{"compound": "adsorbate-free Pt(111)", "system": "reaction Cu(acac)2 → Cu(acac)* + acac* (dissociative adsorption), 1.07 nm² simulation cell", "method": "r2SCAN+rVV10", "remark": "crowded by its periodic images; its electronic state is in doubt; the saddle covers only a later part of the step", "TS bond length of the shorter of the two Cu–O bonds that are cleaved [Å]": 2.69, "transition-state interatomic distance of the Cu–O bond broken in the reaction, larger of two values [Å]": 2.85, "lower bound on ν_imag at the transition state [cm^-1]": 44}